DFT results

## LiAg₅Sn₂ in Pm
LAK results
density of electronic states g(E) within roughly 0.2 eV on either side of the Fermi level: 0.238 states/eV per atom

## Sn4SeTe3 in P4/mmm, -4.5% biaxial strain in the (001) plane
PET-OMat-S (machine-learned potential) results
E_strain: 51.71 meV per atom
average in-plane normal stress (+ tensile, − compressive): -6.651 GPa